First-principles data

compound; system; theory; result
rock-salt GaN co-doped with 33.3 at.% Ca and 16.7 at.% Nb (cation basis); zero external stress, random alloy modelled by one Ga24Ca16Nb8N48 SQS; r2SCAN+rVV10; "mean Bader charge of Ga 1.60 e; mean Bader charge of Nb 2.39 e; mean Bader charge of Ca 1.45 e; mean Bader charge of N -1.68 e"
Ca/Ge co-substituted GaN in the layered hexagonal phase, kept flat, with cation-site fractions of 4.17% and 4.17%, respectively; zero external stress, random alloy modelled by one Ga44Ca2Ge2N48 SQS; r2SCAN+rVV10; "mean Bader charge of Ga 1.70 e; mean Bader charge of Ca 1.42 e; mean Bader charge of Ge 2.10 e; mean Bader charge of N -1.70 e"
rock-salt GaN co-doped with 12.5 at.% Be and 12.5 at.% Sn (cation basis); zero external stress, random alloy modelled by one Ga36Be6Sn6N48 SQS; r2SCAN+rVV10; "mean Bader charge of Ga 1.74 e; mean Bader charge of Sn 2.23 e; mean Bader charge of Be 1.73 e; mean Bader charge of N -1.80 e"
layered hexagonal (held flat) GaN with Gd on 33.3% of the cation sites; clamped to the wurtzite phase's (0001) plane at +1% biaxial strain, one quasi-random Ga32Gd16N48 cell; r2SCAN+rVV10; "mean Bader charge of Ga 1.61 e; mean Bader charge of Gd 1.88 e; mean Bader charge of N -1.70 e"